{"compound": "wurtzite GaN", "system": "Mo_i, charge +3, spin 3/2, about Cs symmetry, nucleus: Ga with 4 N at 1.93 to 2.00 Å, 3.68 Å from the atom with the most spin, mean of 2 alike", "method": "PBEsol on HSE06 geometries", "remark": "the isotropic part lacks core polarization", "gallium-69 contact hyperfine constant [MHz]": 21.0, "axial hyperfine coupling constant b of ⁶⁹Ga (with A∥ = a + 2b) [MHz]": 1.63}
{"compound": "β-Ga2O3", "space_group": "C2/m, monoclinic", "system": "Mg_Ga-Si_Ga pair, charge +1, spin 1/2, on the Ga site with 4 O at a mean 1.84 Å and the Ga site with 6 O at a mean 2.00 Å, about C1 symmetry, nucleus: Ga with 4 O at 1.83 to 1.87 Å, 4.36 Å from the atom with the most spin", "method": "HSE06 hybrid DFT", "remark": "the isotropic part lacks core polarization", "gallium-69 contact hyperfine constant [MHz]": -5.79, "axial hyperfine coupling constant b of ⁶⁹Ga (with A∥ = a + 2b) [MHz]": 1.37}
{"compound": "cubic GaP", "system": "Cd_Ga-Cd_Ga pair, charge -1, spin 1/2, about C2v symmetry, nucleus: Ga with 4 P at 2.30 to 2.37 Å, 2.3 Å from the atom with the most spin, mean of 2 alike", "method": "HSE06 hybrid DFT", "remark": "the isotropic part lacks core polarization", "gallium-69 contact hyperfine constant [MHz]": -44.1, "axial hyperfine coupling constant b of ⁶⁹Ga (with A∥ = a + 2b) [MHz]": -1.17}